{"compound": "amorphous HfO2 with 6.7 OH per nm²", "system": "surface Hf atom (bonded to 6 O, and to N of the adsorbate; 3.2 Å below the adsorbate-free surface's top heavy atom) beside intact adsorbed NMe3, coverage 0.84 per nm²", "method": "r2SCAN on r2SCAN+rVV10 geometries", "remark": "one small patch, and a learned potential made the glass", "ground-state Bader charge of Hf [e]": 2.62, "final-state partial charge on Hf from Bader analysis, including the charge of the core hole [e]": 2.75}
{"compound": "amorphous SiO2 with 4.1 Si-CH3 per nm²", "system": "Hf atom (in a molecule with no bond to the surface; bonded to 4 N) of intact adsorbed Hf(NEtMe)4, coverage 0.69 per nm²", "method": "r2SCAN on r2SCAN+rVV10 geometries", "remark": "one small patch, and a learned potential made the glass", "ground-state Bader charge of Hf [e]": 2.32, "final-state partial charge on Hf from Bader analysis, including the charge of the core hole [e]": 2.30, "adsorbate's uptake of Bader electrons in response to core ionisation (overstates the charge transfer)": 0.05}